[DFT-HSE06] F on O's site in amorphous In-Ga-Zn oxide (In:Ga:Zn = 5:1:3) (remark: a learned potential made the glass; not checked against measurements; the sites that gave a value needn't be typical; some of the neutral vacancies are shallow in r2SCAN, and may ionise in a larger cell): standard deviation over sites of the Fermi level, counted upwards from the conduction band minimum, at which the ion takes two electrons and parts into a neutral O vacancy and a distant ion (charge +1) = 0.27 eV
[HISS] substitutional F at the O site in a-InGaZnO with In:Ga:Zn = 2:3:1 (remark: a learned potential made the glass; not checked against measurements; some of the neutral vacancies are shallow in r2SCAN, and may ionise in a larger cell): standard deviation over sites of the Fermi level, counted upwards from the conduction band minimum, at which the ion takes two electrons and parts into a neutral O vacancy and a distant ion (charge +1) = 0.31 eV
[DFT-r2SCAN] substitutional F at the O site in a-InGaZnO with In:Ga:Zn = 2:1:1 (remark: a learned potential made the glass; not checked against measurements): standard deviation over sites of the Fermi level, counted upwards from the conduction band minimum, at which the ion takes two electrons and parts into a neutral O vacancy and a distant ion (charge +1) = 0.10 eV